{"compound": "K7NbP4", "space_group": "Pmn21", "method": "r2SCAN with spin–orbit coupling", "valence spin splitting [meV]": 0.00, "conduction spin splitting [meV]": 0.00}